DFT results

crystal; case; method; remark; log10 of the reactive uptake coefficient at 300 °C, excluding site blocking by the layer
loss of one O atom from adsorbed MoO2I2 to the Mo(321) surface, leaving MoOI2* and O*, at a NH precoverage of 12.6 per nm²; A = 1.11 nm²; harmonic transition-state theory on rev-vdW-DF2; "this method missed its lab check on clean surfaces' barriers; the barrier may be too high, as the path starts above the reactants' lowest state; the layer rearranges into a higher form than its reference, and a lower one may exist; may be too fast, as any rise to the separated fragments isn't counted"; 0.0
the reaction (CH3)3CNH2* → CH3C(CH2)(CH3)NH2* + H* on Ru(0001) precovered with 9.8 O per nm²; 1.02 nm² cell; harmonic transition-state theory on rev-vdW-DF2; "this method missed its lab check on clean surfaces' barriers; any barrier to entering the layer is left out; may be too fast, as any rise to the separated fragments isn't counted"; 0.0
elementary step *HCOOH → *COOH + *H on Rh(211) in the presence of 1.7 adsorbed MeCp per nm²; A = 1.78 nm²; harmonic transition-state theory on r2SCAN+rVV10//rev-vdW-DF2; "the same calculation in rev-vdW-DF2 missed its lab check on clean surfaces' barriers; the layer has a lower arrangement that the search missed; any barrier to entering the layer is left out; no saddle, as the path falls straight to the products; the slab's lower magnetic state isn't used"; 0.0
loss of one H atom from adsorbed N2H4 to the Ir(111) surface, leaving NH2NH* and H*, at a CH2CHCH2 precoverage of 2.9 per nm²; A = 1.03 nm²; harmonic transition-state theory on rev-vdW-DF2; "this method missed its lab check on clean surfaces' barriers; any barrier to entering the layer is left out"; -0.1
reaction Si3H8* → SiH3SiHSiH3* + H* on Si-terminated CoSi2(111) precovered with 3.6 CO per nm²; A = 1.12 nm²; harmonic transition-state theory on rev-vdW-DF2; "this method missed its lab check on clean surfaces' barriers; any barrier to entering the layer is left out"; -4.6